At the r2SCAN ΔSCF on r2SCAN+rVV10 geometries level, a surface Pt atom (bonded to 9 Pt, and to O of the adsorbate; 0.1 Å above the adsorbate-free surface's top heavy atom; one of 3 alike) beside reacted N2O (split into N2 (on Pt) and O (on Pt)) on pristine Pt(111) (surface concentration Γ = 0.94 nm⁻²) (remark: other products may be lower) shows a Pt 4f7/2 BE (vs. E_F, one-point calibration to experiment) of 71.19 eV, a binding energy offset of the platinum 4f7/2 photoemission peak from the substrate's own peak of 0.13 eV, an initial-state component of the Pt 4f7/2 binding energy shift with respect to the substrate line of 0.07 eV and a core-hole screening contribution to the Pt 4f7/2 BE shift relative to the substrate signal of 0.06 eV.